{"compound": "Ge9Sn", "space_group": "R3m, No. 160", "method": "LDA", "ΔEf [eV atom⁻¹]": 0.03}
{"compound": "CsInMoS4", "space_group": "F-43m", "method": "vdW-DF-cx", "remark": "doubtful: it includes the strain energy of another functional's geometry", "ΔEf [eV atom⁻¹]": -0.52}
{"compound": "GaBO2S", "space_group": "Ima2, No. 46", "method": "PBEsol", "ΔEf [eV atom⁻¹]": -1.57}
{"compound": "Ga2SbAsSe3Te3", "system": "sheet", "method": "r2SCAN", "remark": "doubtful: it includes the strain energy of another functional's geometry", "ΔEf [eV atom⁻¹]": -0.23}
{"compound": "Hg4SeTe3", "space_group": "R-3m, No. 166", "method": "PBE", "ΔEf [eV atom⁻¹]": -0.02}
{"compound": "Mg3InGaO6", "space_group": "R3m, No. 160", "method": "r2SCAN", "remark": "doubtful: it includes the strain energy of another functional's geometry", "ΔEf [eV atom⁻¹]": -2.53}
{"compound": "Y2C3", "space_group": "I-43d", "method": "PBEsol", "ΔEf [eV atom⁻¹]": -0.34}
{"compound": "AlGaO3", "space_group": "R32, No. 155", "method": "LDA", "ΔEf [eV atom⁻¹]": -2.93}
{"compound": "KBiTe2", "space_group": "R-3m, No. 166", "method": "r2SCAN", "ΔEf [eV atom⁻¹]": -0.73}
{"compound": "Mo2Co", "space_group": "Fm-3m, No. 225", "method": "PET-OMat-S (machine-learned potential)", "ΔEf [eV atom⁻¹]": 0.64}
{"compound": "ZrHf2TiSe8", "space_group": "C222, No. 21", "method": "TPSS", "remark": "doubtful: it includes the strain energy of another functional's geometry", "ΔEf [eV atom⁻¹]": -1.16}
{"compound": "TiNb2CN2", "space_group": "P-3m1", "method": "revPBE", "remark": "doubtful: it includes the strain energy of another functional's geometry", "ΔEf [eV atom⁻¹]": -1.02}
{"compound": "Na5Sr2As3", "space_group": "I4/mmm, No. 139", "method": "LDA", "remark": "doubtful: it includes the strain energy of another functional's geometry", "ΔEf [eV atom⁻¹]": -0.59}
{"compound": "NiCuSn", "space_group": "P3m1, No. 156", "method": "SevenNet-0 (machine-learned potential)", "ΔEf [eV atom⁻¹]": 0.10}
{"compound": "La2Ag4CdGa", "space_group": "R-3m", "method": "PBEsol", "remark": "doubtful: it includes the strain energy of another functional's geometry", "ΔEf [eV atom⁻¹]": -0.26}
{"compound": "KYMo2O6", "space_group": "P4/mmm, No. 123", "method": "PBE", "ΔEf [eV atom⁻¹]": -2.35}
{"compound": "Pb3ZrTi2O9", "space_group": "Pm", "method": "r2SCAN", "remark": "doubtful: it includes the strain energy of another functional's geometry", "ΔEf [eV atom⁻¹]": -2.64}
{"compound": "Ta6PbSn", "space_group": "Pm-3, No. 200", "method": "PET-OMAD-S (machine-learned potential)", "ΔEf [eV atom⁻¹]": 0.08}
{"compound": "Pb2HfZrO6", "space_group": "P4/mmm, No. 123", "method": "r2SCAN", "ΔEf [eV atom⁻¹]": -2.77}
{"compound": "InAl2As2Sb", "space_group": "Cm, No. 8", "method": "PBEsol", "ΔEf [eV atom⁻¹]": -0.23}
{"compound": "AsGaSc2N4", "space_group": "Pm, No. 6", "method": "MACE-MPA-0 (machine-learned potential)", "ΔEf [eV atom⁻¹]": -0.83}
{"compound": "Ti2V2Si3Hf", "space_group": "Pmmm, No. 47", "method": "PBE", "ΔEf [eV atom⁻¹]": -0.38}
{"compound": "ZrPd5", "space_group": "F-43m", "method": "PW91", "remark": "doubtful: it includes the strain energy of another functional's geometry", "ΔEf [eV atom⁻¹]": -0.41}
{"compound": "PbGeSi4", "space_group": "Imm2, No. 44", "method": "PBEsol", "ΔEf [eV atom⁻¹]": 0.22}
{"compound": "SnGe3Te4", "space_group": "Pm, No. 6", "method": "PBEsol", "ΔEf [eV atom⁻¹]": -0.13}
{"compound": "Cu2PI", "space_group": "R-3m, No. 166", "method": "AM05", "remark": "doubtful: it includes the strain energy of another functional's geometry", "ΔEf [eV atom⁻¹]": 0.17}
{"compound": "WTaS2Te2", "space_group": "Pm", "method": "LDA", "remark": "doubtful: it includes the strain energy of another functional's geometry", "ΔEf [eV atom⁻¹]": -0.62}
{"compound": "MoReTe4", "space_group": "P-6m2", "method": "PBE", "remark": "doubtful: it includes the strain energy of another functional's geometry", "ΔEf [eV atom⁻¹]": 0.01}
{"compound": "Na3CuI4", "space_group": "P-43m, No. 215", "method": "PBEsol", "remark": "doubtful: it includes the strain energy of another functional's geometry", "ΔEf [eV atom⁻¹]": -1.04}
{"compound": "Al2Ge2O5", "space_group": "P-3m1, No. 164", "method": "rev-vdW-DF2", "ΔEf [eV atom⁻¹]": -1.96}
{"compound": "Pb2STe", "space_group": "R-3m, No. 166", "method": "SCAN", "ΔEf [eV atom⁻¹]": -0.50}
{"compound": "Y2Fe3Ge5", "space_group": "Ibam, No. 72", "method": "PBE", "ΔEf [eV atom⁻¹]": -0.48}